DFT results

Compound	Symmetry	Case	Functional	Remark	Result	observed
CaY₂Cu(110) surface	P4/mmm	7.4 Å thick film	GGA-PBEsol	-	computed band gap 0.00 eV	-
MgRh3In2	P4/mmm	(110) surface, 9.0 Å film	HSE06 hybrid DFT	-	work function φ 4.35 eV	-
In₅Ga₂P₆As	R3m	neutral point defect V_{In} (site 1 of 5), supercell of 42 atoms	r2SCAN meta-GGA	doubtful: the moment doesn't fit the electron count, so bands are partly filled on this k-mesh	M_tot per cell 1.666 μ_B; max. atomic spin moment ms 0.249 μ_B	-
Ca₂ZrO₄	Pbam	-	r2SCAN+D3(BJ)-ATM	-	formation energy -3.54 eV/atom	-
PuCl₃	P6₃/m	point defect La_{Pu}, 1 in every 6 substituted	GGA-PBEsol	-	unit-cell parameter a 7.315 Å; lattice parameter c 4.188 Å; mean dopant–neighbour distance over the 9 closest atoms 2.902 Å; relative change in volume per atom 1.555 %	-
LiTlHgTe2	C2/m	(001) surface, 9.1 Å film	N12	doubtful: it includes the strain energy of another functional's geometry	surface formation energy 0.06 J m⁻²	-
CsAuTe	Pmma	-	DD-RSH-CAM+SOC	-	computed maximum gap around the Fermi energy 2.381 eV; computed gap between the highest occupied and lowest unoccupied levels 2.381 eV	-
LaNi₂BiSb(100) surface	P4/nmm	6.8 Å thick film	r2SCAN meta-GGA	-	surface formation energy 0.86 J m⁻²	-
MoB	P2₁/m	-	r2SCAN meta-GGA	-	mass density 8.580 g/cm3; mean distance to the closest neighbouring atom 2.083 Å; mean interatomic distance between molybdenum and its 7 nearest neighbouring atoms 2.354 Å	MoB (α, tetragonal, I41/amd): density 8.77 g/cm³
IrNi₄(110) surface	I4/m	11.9 Å thick film	GGA-PBEsol	-	surface formation energy 2.71 J m⁻²	-
Ba4SnGeO8	Pm	-	SevenNet-0 (machine-learned potential)	-	formation energy -2.37 eV/atom	-
CaNi2In2	C2/m	(110) surface, 11.1 Å film	HSE06 hybrid DFT	-	work function φ 4.05 eV	-